amorphous In-Zn oxide (In:Zn = 1:1), O atom (of a hydroxyl; neighbours In at 2.12 Å (which has 5 O), In at 2.16 Å (5 O), Zn at 2.46 Å (5 O); H at 1.040 Å; 1.04 Å from the defect) at interstitial H (charge +1; as a hydroxyl; nearest metals Zn at 2.4 Å, In at 2.5 Å, Zn at 2.6 Å, In at 2.7 Å and Zn at 2.7 Å) | LAK on r2SCAN geometries (remark: such values missed their lab check; a learned potential made the glass; includes a lasting rearrangement of the glass) | quadrupole coupling C_Q of ¹⁷O: 3.54 MHz | field-gradient asymmetry η: 0.59